compound	space group	system	method	remark	result
ordered ZnS0.75Te0.25	Amm2, No. 38	neutral Zn self-interstitial, 32-atom cell, chemical potentials of the pure elements	PBEsol	-	energy of formation 2.41 eV
Ba2V2O7	P-1, No. 2	vanadium-site Mo (5-fold site), 1 out of 8	DSH	doubtful	theoretical largest gap near E_F 4.048 eV